Calculated properties

NbS2 (Pa-3) was studied in optPBE-vdW, where its B0 equals 116 GPa. Measurements on NbS2 (phase not stated) find a bulk modulus of 57 GPa.
Co2PdPtMn8 (No. 12) was studied in MACE-MPA-0 (machine-learned potential), where its B0 equals 76 GPa.
Within DFT-PBEsol, Mg3HgSe4 (No. 25) is found to have a B0 of 48 GPa.
Within PET-OMat-S (machine-learned potential), TaAu (P4/mmm) is found to have a B0 of 192 GPa.
Ti2NbAl (No. 123) (at the lattice parameters of Ti2MoAl) was studied in DFT (r2SCAN), where its B0 equals 152 GPa.
Within SevenNet-0 (machine-learned potential), Fe3CoNi12 (No. 123) is found to have a B0 of 179 GPa.
SnGe (No. 51) was studied in PET-MAD-S 1.6 (machine-learned potential), where its B0 equals 49 GPa.
Within DFT-PBEsol, Mn2Pd4InAs (No. 166) is found to have a B0 of 151 GPa.
LuCr2AlO6 (R3) was studied in hybrid DFT (HSE06), where its B0 equals 216 GPa.
Within PET-OMat-S (machine-learned potential), LaOs2In2B (No. 123) is found to have a B0 of 132 GPa.
Within DFT (r2SCAN), Fe2Pt7 (Fmmm) is found to have a B0 of 245 GPa.
Hg2Tl4SeS (P2/m) was studied in DFT (r2SCAN), where its B0 equals 14 GPa.
Zr4AlSiC2 (P-6m2) was studied in SevenNet-l3i5 (machine-learned potential), where its B0 equals 133 GPa.
Sr2OsBiO6 (No. 148) was studied in DFT (r2SCAN), where its B0 equals 138 GPa.
Ir2NiCuAl4 (Amm2) was studied in DFT (r2SCAN), where its B0 equals 198 GPa.
Mg3Zr4Al (P4/mmm) was studied in DFT (r2SCAN), where its B0 equals 81 GPa.
Within DFT-PBEsol, 2H-silver aluminate is found to have a B0 of 171 GPa.
CsRbCdFeH6 (No. 156) (at the lattice parameters of CsRbMgFeH6) was studied in hybrid DFT (HSE06), where its B0 equals 29 GPa.
Within MACE-MPA-0 (machine-learned potential), RuNi2Cu3 (No. 6) is found to have a B0 of 176 GPa.
Sc3Al (No. 221) was studied in hybrid DFT (HSE06), where its B0 equals 66 GPa.
Within DFT (r2SCAN), NbVPd6 (No. 187) is found to have a B0 of 199 GPa.
Hf3Co2Ga3 (No. 189) was studied in PET-OMat-S (machine-learned potential), where its B0 equals 130 GPa.
Li2Ba2AsBi (No. 187) was studied in PET-OMat-S (machine-learned potential), where its B0 equals 30 GPa.
ScMn2In4 (No. 139) was studied in hybrid DFT (HSE06), where its B0 equals 57 GPa.